Calculated properties

Crystal & System & Method & ⁶⁹Ga quadrupole coupling constant [MHz] & Nuclear quadrupole coupling asymmetry η & Local spin population from Voronoi analysis [electrons] & net s-electron spin within the atom's projector augmented-wave sphere [electrons] & p contribution to the site's PAW-sphere spin magnetisation [electrons] & d contribution to the site's PAW-sphere spin magnetisation [electrons] \\
\hline
α-gallium nitride & N-site Ge (Ge$_{N}$), charge +2, spin 3/2, about C3v symmetry, nucleus: Ga with 3 N at 1.90 Å and 1 Ge at 2.39 Å, 2.39 Å from the atom with the most spin, mean of 3 alike & HSE & 54.5 & 0.01 & 0.138 & -0.002 & 0.065 & 0.028 \\